Calculated properties

## perovskite CaTiO3 with 4 K for Ca and 4 Nb for Ti per 8 formula units, single SQS, zero stress, space group P1, pseudocubic axes with a ≤ b ≤ c
GGA-PBEsol results
remark: not checked against measurements; the perovskite cell's tilts and polarity may come from its cation order
largest deviation of a cell angle from 90°: 0.1 degrees